Calculations on the (010) face of Bi<sub>2</sub>Te<sub>2</sub>Se (P2<sub>1</sub>/m, no. 11) (10.8-Å-thick slab) with HSE06 hybrid DFT (remark: doubtful: the cell's symmetry or starting geometry may have kept it from a lower structure) yield an electron affinity of 4.76 eV.